Computed values

tetragonal PdNi2Si3 (P4mm, tetragonal), Sn_Si (site 1 of 6), 1 out of 24 by MACE-MPA-0 (machine-learned potential) => ΔE_sub 1.1 eV
α-wolfram, Y_W, 1 out of 32 by optB88-vdW (remark: doubtful: it includes the strain energy of another functional's geometry) => ΔE_sub 1.9 eV
monoclinic InAlTe3 (P2_1/c, monoclinic), (100) slab, 12.4 Å slab by r²SCAN => IP 5.7 eV
cubic Fe2Pd (Fd-3m, cubic), neutral Va_Fe, 24 atoms/cell by r²SCAN => mean outward relaxation of the nearest neighbours around the defect -0.161 Å, greatest distance moved by any host atom 0.192 Å